Task: estimate the HSE06 result for åkermanite (Ca2MgSi2O7).
Answer: theoretical least direct gap 6.78 eV

Task: estimate the r2SCAN+rVV10 result for Co3 Si2 U1 (C2/m, #12).
Answer: volume 13 Å³/atom

Task: estimate the r²SCAN result for Pd3 Se2 (R32, #155).
Answer: volume 19 Å³/atom

Q: What does HSE06 give for 2H-CuAlO2 (P63/mmc)?
A: The theoretical band gap is 3.5 eV.

Q: What does r²SCAN give for a (010)-oriented Au5 Cr1 surface (Cmmm, #65)?
A: The adsorption energy of H by r2SCAN is 0.16 eV, the adsorption energy of N by r2SCAN is 2.04 eV and the adsorption energy of H less that of N by r2SCAN is -1.89 eV.

Task: estimate the r2SCANh result for ordered Zr0.0625Ti0.9375O2 (P-4m2, #115).
Answer: theoretical band gap 3.4 eV

Q: What does the study of adsorption in HSE06 (starting from r2SCAN's structures) give for the (001) surface of CaPt2Al2 (P4/nmm) (remark: on one of two sides that nearly tie)?
A: The adsorption energy of H by HSE06 is -0.392 eV and the adsorption energy of H less that of CO by HSE06 is 0.59 eV.

Task: estimate the r2SCAN+rVV10 result for SnSe2 (I4/mcm).
Answer: shear modulus 21 GPa and Young's modulus 55 GPa